* gaseous GaH2(NH2), name: amidodihydridogallium: binary-encounter-Bethe (BEB) theory on G0W0 levels//ωB97X-D3(BJ) (remark: not checked against measurements) electron energy at which the ionization cross section peaks 76 eV